ordered Mg0.5Cd0.5In2Te4 (F-43m, #216)
functional: PBE
theoretical VBM–CBM gap: 0.0 eV

TaMoSe4 (Cm, #8), +2% isotropic strain within the (100) plane
functional: PBE+D3(BJ)
unit-cell parameter a: 12.46 Å
unit-cell parameter b: 3.426 Å
length of lattice vector c: 5.947 Å
crystal density: 7.859 g cm⁻³
mean NN distance: 2.564 Å
minimum distance from Se to its nearest neighbors: 2.557 Å

ordered Mo0.5W0.5S2, two-dimensional structure, uniaxial strain of +4.5% in the sheet plane, transverse to the shortest primitive vector
functional: LAK
electron band mass: 0.36 mₑ

ordered Hf0.75Zr0.25O2 (Pmm2, #25), +1.5% isotropic strain within the (010) plane
functional: LDA
theoretical VBM–CBM gap: 4.3 eV

ordered AlP0.5Sb0.5 (R3m, #160)
functional: PBEsol
hole effective mass (harmonic mean over directions): 0.224 mₑ

4H-ZnSe (P63mc), +3.6% biaxial strain in the (0001) plane
functional: PBE0@PBE
theoretical VBM–CBM gap: 2.8 eV
expt.: unstrained ZnSe (F-43m): band gap 2.67 eV (300 K, direct)

Al4AsP3 (P-43m)
functional: PET-MAD-S 1.6 (machine-learned potential)
estimated Vickers hardness (empirical correlation): 6.808 GPa
longitudinal sound velocity v_l (polycrystalline): 7.086 km s⁻¹
speed of sound (shear waves, polycrystal): 4.076 km s⁻¹
Debye temperature from elastic wave velocities: 487.8 K

YSc2AlN4 (I4/mmm, #139), -3.6% [001] uniaxial strain
functional: PBE
energy difference ΔE with respect to the unstrained lattice: 19.00 meV/atom
stress along the uniaxial loading direction (positive for tension): -15.28 GPa

MoCo2B4 (Immm, #71), (010) in-plane biaxial strain of +3%, no out-of-plane cell relaxation
functional: r2SCAN
density of states N(E) averaged over approximately E_F ± 0.2 eV: 0.272 states/eV per atom

IrCu3Al8 (C222, #21), -1.5% isotropic strain within the (010) plane
functional: r2SCAN
volume: 14 Å³/atom

Na3MgCo2F9 (P4/mmm, #123)
functional: PBE+U
enthalpy of formation: -2.8 eV per atom

Zr4CoPt3Si4 (Pm)
functional: SevenNet-l3i5 (machine-learned potential)
volume: 16 Å³/atom

Heusler MnCo2Si (Fm-3m)
functional: PBEsol
density of states N(E) averaged over approximately E_F ± 0.2 eV: 0.300 states/eV per atom
⟨v_F⟩: 5.208 10⁵ m/s
degree of spin polarisation around E_F: 97.05 %
maximum spin magnetic moment on a single atom: 2.935 μ_B
expt.: ordered moment 3.6 μB (L21, for Mn)

GeC2O6 (C2, #5)
functional: PBEsol
electron band mass: 0.77 mₑ

ordered Co2In0.5Al0.5B2 (Cmmm, #65)
functional: PBEsol
enthalpy of formation: -0.3 eV per atom

Mn3Fe3Sn2 (P-6m2, #187)
functional: LAK
net magnetic moment μ: 2.1 Bohr magnetons per atom